Calculated properties

Q: What does PBEsol give for a neutral Pd vacancy (site 3 of 4) in Ti2NbPd9 (P4/mmm) (48-atom cell, from the pure elements)?
A: The defect formation enthalpy ΔHf is 2.31 eV.

Task: estimate the HSE06 result for a C49-titanium disilicide(110) slab (13.6-Å-thick slab).
Answer: calculated band gap 0.00 eV
In experiments on bulk TiSi2 (C49, Cmcm), the band gap is 0 eV (metallic, no gap).

Task: estimate the r2SCAN result for BaAl3GaO7 (P63).
Answer: Debye temperature from elastic wave velocities 627.9 K

Q: What does r2SCAN+SOC give for a ScZrZn2(110) slab (P4/mmm) (4.6-Å-thick slab)?
A: The calculated band gap is 0.00 eV.

Q: What does PBEsol give for a neutral H interstitial in Nb5SiAs2 (C2/c) (32-atom cell, from the pure elements) (remark: doubtful: it relaxed to a cell whose proportions differ from the given one's by over 8%)?
A: The defect formation enthalpy ΔHf is -0.02 eV.

Q: What does HSE06 give for the (110) surface of Hf2TiRh3 (P4/mmm) (8.7 Å film)?
A: The calculated band gap is 0.00 eV.

Task: estimate the HSE06 result for InAl3SbAs3 (P1).
Answer: calculated band gap 1.52 eV

Task: estimate the r2SCAN+rVV10 result for a neutral K-on-In antisite (site 2 of 2) in CsKIn2I4 (P2/m) (32-atom cell, from the pure elements).
Answer: defect formation enthalpy ΔHf -2.53 eV

Task: estimate the r2SCAN-L result for Li3CdTi4Al4Ga4 (Fmm2).
Answer: average DOS within approximately ±0.4 eV of the Fermi level 0.397 states/eV per atom

Q: What does HSE06 give for an Ag3Cd2BiO6(010) slab (C2/m) (10.1-Å-thick slab)?
A: The calculated smallest valence-to-conduction band gap at the same k-point is 1.026 eV.

Task: estimate the r2SCAN result for phosphorus on the tellurium site in Sn2AsTe (R-3m) (1-in-7 replacement).
Answer: substitution energy 0.84 eV

Task: estimate the HISS result for a Fe2CoPtNi2(110) slab (P4mm) (3.6-Å-thick slab).
Answer: net spin moment 1.85 μB per atom

Task: estimate the r2SCAN result for La substituting for Sr in Sr2Pt3AgAl4 (P-4m2) (1 in 8).
Answer: substitution energy -0.60 eV

Task: estimate the PBEsol result for MgLaSn2 (I-42m).
Answer: average DOS within approximately ±0.4 eV of the Fermi level 0.332 states/eV per atom

Q: What does optB88-vdW give for tellurium on the phosphorus site (site 10 of 10) in SrSi7P10 (P1) (Te doping level: 10%)?
A: The calculated maximum gap around the Fermi energy is 0.357 eV and the calculated E_LUMO − E_HOMO is 0.000 eV.

Task: estimate the r2SCAN result for a neutral missing molybdenum atom in Ti3MoSi4 (Cmc21) (supercell size: 32 atoms).
Answer: average DOS within approximately ±0.4 eV of the Fermi level 0.466 states/eV per atom

Q: What does HSE06 give for D011 nickel trialuminide?
A: The average DOS within approximately ±0.4 eV of the Fermi level is 0.230 states/eV per atom.

Task: estimate the r2SCAN+rVV10 result for Zn substituting for Mn (next to 4 Co and 4 Mn) in Mn2CoAl (F-43m) (1 in 16).
Answer: calculated E_LUMO − E_HOMO 0.000 eV

Q: What does HSE06 give for a (100)-cut slab of FeIr2Rh (approximately 8 Å in thickness, {110}-oriented with respect to the parent tetragonal axes)?
A: The average DOS within approximately ±0.2 eV of the Fermi level is 0.559 states/eV per atom, the spin polarisation in the vicinity of the Fermi level is -15.08 % and the highest spin moment of any atom is 3.590 Bohr magnetons.

Task: estimate the PBEsol result for Ru substituting for Fe in Ti2MnFePt2Al2 (P-4m2) (1 in 4).
Answer: average DOS within approximately ±0.4 eV of the Fermi level 0.464 states/eV per atom, spin polarisation in the vicinity of the Fermi level 19.48 %, total spin moment ms of the cell 3.841 Bohr magnetons and highest spin moment of any atom 1.505 Bohr magnetons

Task: estimate the HSE06 result for Sc substituting for In (site 1 of 2) in InAlN2 (Pmm2) (1 in 12).
Answer: calculated maximum gap around the Fermi energy 2.147 eV and calculated E_LUMO − E_HOMO 2.147 eV
Experimentally, Al0.5In0.5N (alloy, wurtzite, P63mc) has an optical gap of 2.56 eV (film, sputtered on sapphire, degenerate n-type 10^20-10^21 cm-3, Burstein-Moss shifted).

Task: estimate the r2SCAN result for PtAg4Cu3 (Pmmm).
Answer: cell volume per atom 14.9 Å³ per atom

Task: estimate the MS-PBEl result for ordered Ta0.75Nb0.25B (Pm-3m).
Answer: calculated band gap 0.00 eV

Task: estimate the PBEsol result for a TaNb2VN4(11-20) slab (P3m1) (5.8-Å-thick slab).
Answer: net spin moment 0.02 μB per atom